Computed values

According to transition-state theory on HSE06-D3(BJ)//r2SCAN+rVV10 with a CCSD(T) cluster correction, the reaction O-SiCl3* + H2 → O-SiHCl2* + HCl (co-reactant's ligand exchange; following O-H* + SiCl4 → O-SiCl3* + HCl; the grafted Si is bonded to one O of the surface) on hydroxylated α-cristobalite SiO2(101) (single silanols, 4.9 OH/nm²) (in-plane supercell area of 1.63 nm²) (remark: r2SCAN+rVV10 missed its lab check on barriers) has a base-10 logarithm of the forward reaction rate (s⁻¹ per vacant site) for the gaseous reactant at 1 Torr and 100 °C of -29.1, a base-10 logarithm of the forward reaction rate (s⁻¹ per vacant site) for the gaseous reactant at 1 Torr and 200 °C of -22.0, a base-10 logarithm of the forward reaction rate (s⁻¹ per vacant site) for the gaseous reactant at 1 Torr and 300 °C of -17.5 and a base-10 logarithm of the forward reaction rate (s⁻¹ per vacant site) for the gaseous reactant at 1 Torr and 400 °C of -14.3.